Calculated properties

* C4H6N6O3 (space group C2/c), +1.2% biaxial strain in the (001) plane: HISS theoretical direct gap Eg,dir 4.052 eV
* SnO (space group Cmce), at 6 GPa: r²SCAN+D3(BJ) theoretical direct gap Eg,dir 1.728 eV; vs measured: SnO (P4/nmm) at ambient pressure: smallest direct gap = 2.5 eV
* Li3NbS3Se (space group R3m): DFT (LDA) theoretical direct gap Eg,dir 2.818 eV
* orthoenstatite magnesium metasilicate: rVV10 theoretical direct gap Eg,dir 4.701 eV; vs measured: band gap = 8.8 eV (enstatite, 300 K, normal-incidence specular reflectance)